First-principles data

Crystal & Space group & Case & Functional & Remark & Result \\
\hline
TiCl$_4$ on an initially clean (111) surface of CoSi$_2$, topmost layers Si-Co-Si & - & coverage 0.91 per nm², intact & rev-vdW-DF2 & not checked against measurements; at best metastable, as a reacted form is lower in r2SCAN+rVV10 & adsorption energy (negative if bound) -0.93 eV \\
dimer-reconstructed Si$_{0.5}$Ge$_{0.5}$(100) bearing OH on Si and H on Ge in all dimers, in an alternating left-right pattern along the row & - & O atom (in Cl2HMoO2; bonded to Mo; accepting an H bond from O) of reacted MoO2Cl2 (split into Cl2MoO (on Ge and H) and O (on Ge and Si)), coverage 0.82 per nm² & r2SCAN+rVV10 & one random arrangement of the alloy; other products may be lower & bond length O-Mo 1.66 Å; hydrogen-bond length from H to its acceptor (accepted from O) 2.17 Å; height above the adsorbate-free surface's top heavy atom 1.2 Å \\
HfAl & Cmcm & off-center N on Al's site & LAK + defect scattering theory & not checked against measurements & residual resistivity in the dilute limit (averaged over directions) 52.0 μΩ cm per at.% \\
amorphous InGaZnO4 of low density (4.75 g/cm³) & - & In atom (neighbours O at 2.06, 2.11, 2.17, 2.19 and 2.25 Å; nearest metal Zn at 2.99 Å; 4.74 Å from the defect) at an O vacancy (charge +1; the missing O was bonded to 2 In and 1 Ga; nearest metals Ga at 1.8 Å, In at 2.3 Å, In at 2.6 Å, Zn at 2.7 Å and Ga at 3.1 Å) & LAK on r2SCAN geometries & a learned potential made the glass; this form is never the stable one in HSE06 & net s spin on the atom (in its PAW sphere) 0.002 electrons; net p spin on the atom (in its PAW sphere) 0.002 electrons; net d spin on the atom (in its PAW sphere) 0.000 electrons \\
gas-phase reaction SnH3(OtBu) → SnH2 + tBuOH & - & - & ωB97M-V//PBE0-D3(BJ) & not checked against measurements & reaction enthalpy at 298 K 90.7 kJ/mol; Gibbs energy of reaction at 298 K and 1 bar 45 kJ/mol; Gibbs energy of reaction at 500 K and 1 bar 13 kJ/mol; Gibbs energy of reaction at 700 K and 1 bar -18 kJ/mol \\
gaseous Ru(PhEt)(dmbd) & - & PhEt: ethylbenzene, dmbd: 2,3-dimethylbutadiene & ωB97M-V//PBE0-D3(BJ) & - & ground-state spin multiplicity 1 \\
zinc selenide & - & N$_\text{i}$, with the pure elements as reservoirs & r2SCAN with HSE06 band edges & a lower state may be missing; not checked against measurements & formation energy with Fermi level in mid gap 3.75 eV; most stable charge with Fermi level in mid gap 0.00 e \\
neutral Ne atom interacting with a neutral Hg atom in vacuum & - & lowest electronic state found, relative to the separate atoms & scalar-relativistic ωB97M-V & not checked against measurements & interaction energy (1.2 Å apart) 44.09 eV; interaction energy (1.3 Å apart) 28.84 eV; interaction energy (1.4 Å apart) 19.03 eV; interaction energy (1.5 Å apart) 12.69 eV; interaction energy (1.6 Å apart) 8.552 eV; interaction energy (1.8 Å apart) 4.005 eV \\
fcc Cu(100) coated with a thin Al film made by melt-and-quench & - & layer of 26 atoms per nm², mean of 2 samples, 102 Å² surface cell & r2SCAN & not checked against measurements; a learned potential made the layer; so thin a layer can crystallize, which makes the result depend on the cell & fraction of reflected electrons that keep their in-plane wavevector 0.69; fraction of electrons reflected into another band 0.00 \\
single Au atom on free-standing monolayer 1H-MoTe$_2$ with one Te of the top layer substituted by O & - & - & r2SCAN+rVV10 & this method missed its lab check; a site away from the opening is lower & binding energy (at its deepest site, against the free atom, positive if bound) 1.39 eV; energy relative to bulk Au (at its deepest site) 2.43 eV; energy relative to an adatom on the pristine sheet (at its deepest site) 0.01 eV \\
an extra Co atom in amorphous GeSe2 & - & charge +1, mean over cells & PBEsol on r2SCAN geometries & not checked against measurements; a learned potential made the glass; the guest binds to a flaw of the glass in some cells & barrier to migrate 10 Å from its lowest site 1.33 eV \\
an O vacancy with added H near the interface of amorphous Al2O3 on amorphous InGaZnO4 & - & 0.7 Å into the amorphous InGaZnO4 from interface 2 & HSE06 & one site in one model & net spin moment (charge state +1) 0.00 μB; length of the H atom's shortest bond, to Al (charge state +1) 1.672 Å; intrinsic atomic orbital (IAO) charge of the H atom (charge state +1) -0.24 e \\
wurtzite GaN co-doped with Ca (25% of cation sites) and Ta (12.5% of cation sites) & - & stress-free, one quasi-random Ga30Ca12Ta6N48 cell, uniform polarization reversal through the layered hexagonal structure & PBEsol & not checked against measurements & switching barrier 194.1 meV per formula unit; energy of the reversed state relative to the start, with the dopants left in place 12.0 meV per formula unit; spontaneous polarization (half the charge switched along c) 116.9 μC/cm² \\
single tungsten adatom on tungsten (110) with copper on a quarter of the top-layer lattice sites & - & - & r2SCAN+rVV10 & not checked against measurements; the added element's arrangement is assumed & hopping diffusion barrier in the easiest direction 1.182 eV; barrier for exchange with a surface atom 1.133 eV \\
formation of neutral [Cd(NO$_3$)(OH)(H$_2$O)$_4$] and H⁺ from the [Cd(NO$_3$)(H$_2$O)$_5$]⁺ cation in water & - & ligand, in any protonation state: nitrate & ωB97M-V/SMD//B3LYP-D4 with no outer waters and a literature proton hydration energy & this method missed its lab check; the method's mean absolute error on like measurements is 4.1 log units & pKa at 25 °C 12.2; standard Gibbs energy of reaction at 25 °C 69.8 kJ/mol \\
near-interfacial V_O defect with one N atom added, a-HfO$_2$ on a-In$_2$O$_3$ & - & 1.0 Å into the amorphous HfO2 from interface 1 & HSE06 & one site in one model; a lower structure may be missing; includes a wider rearrangement of the stack; not checked against measurements & binding energy (positive if bound) relative to a free N atom (charge +2 before and after) 2.84 eV; binding energy (positive if bound) relative to a free N atom (Fermi level at the VBM of amorphous In2O3) 6.23 eV; binding energy (positive if bound) relative to a free N atom (Fermi level at mid-gap of amorphous In2O3) 4.19 eV \\